DFT results

a 3-atom W cluster on TiN(111), with a full layer of F in the places of the next N, lowest form found, unreacted with the surface | RPBE (remark: the same calculation in r2SCAN+rVV10 missed its lab check; rests on an intact structure that is metastable against reacting with the surface; a cluster changed between flat and heaped in this method; an idealized termination) | energy released per atom when isolated adatoms aggregate into the cluster (positive if exothermic) 3.10 eV | E_detach (one atom to an isolated adatom) 4.89 eV | E_form per atom (vs. bulk metal) 4.52 eV | cohesive energy per atom of the adsorbed cluster, including its bonding to the surface, vs. free atoms (positive = bound) 3.13 eV
perovskite-type CaZrO3, (110) film at -2% biaxial strain, space group Pnma, pseudocubic axes a ≤ b | PBEsol (remark: not checked against measurements) | a 4.002 Å | b-axis length 4.002 Å | unit-cell dimension c 3.911 Å | formula unit volume Vfu 62.57 Å3 | mean angle subtended at a shared anion by adjacent octahedral cations 144.3 degrees | largest departure of a unit-cell angle from 90° 2.6 degrees
gaseous BuPO3H2⁻, doublet, anion of: butylphosphonic acid | ωB97X-D3(BJ) (remark: more diffuse functions might bind the anion more; the ion is at best metastable) | carbon–hydrogen bond length 1.103 Å | distance between bonded carbon atoms 1.529 Å | carbon–phosphorus bond length 1.804 Å | minimum P-O bond length 1.471 Å | largest bond distance r(P–O) 1.593 Å | oxygen–hydrogen bond length 0.991 Å
(000-1) surface of GaN, hydrogen-terminated away from the reaction site, reaction C2H5* → C2H5(g) (desorption of a radical) at a surface N atom, H on three top atoms in four, a neighbouring N bears H, 1.05 nm² cell | rev-vdW-DF2//r2SCAN+rVV10 (remark: not checked against measurements) | E_desorption 3.76 eV
GaN (wurtzite), Ca content 4.17% and Ta content 2.08% of cation sites, stress-free, one quasi-random Ga45Ca2TaN48 cell | r2SCAN+rVV10 (remark: not checked against measurements) | open-circuit longitudinal sound velocity along the c axis 7.74 km s⁻¹
WOI2 adsorbed on W(110) | optB88-vdW//rev-vdW-DF2 (remark: the same calculation in rev-vdW-DF2 missed its lab check on binding energies; some starts fell apart, so it may be short-lived) | Gibbs free energy change on adsorption (harmonic) at 200 °C and 10 Pa -4.48 eV | Gibbs free energy change on adsorption (harmonic) at 300 °C and 10 Pa -4.18 eV | Gibbs free energy change on adsorption (harmonic) at 400 °C and 10 Pa -3.88 eV
GaN (wurtzite), Zn content 16.7% and Zr content 16.7% of cation sites, stress-free, one quasi-random Ga32Zn8Zr8N48 cell | r2SCAN (remark: the same calculation in HSE06 missed its lab check) | computed band gap (counting any defect levels) 1.8 eV
tetragonal (P4mm) PbTiO3(001) sandwiched between short-circuited Pt(001) electrodes, 17 cation planes thick, ending in PbO, at -3% biaxial strain, fcc Pt strained to fit the film, abrupt single-domain model | PBEsol on r2SCAN+rVV10 geometries (remark: the same calculation in r2SCAN+rVV10 missed its lab check; a band edge may be pinned at the Fermi level; includes any change in the interface's bonding) | Φn(P away from electrode) − Φn(P toward electrode) 0.72 eV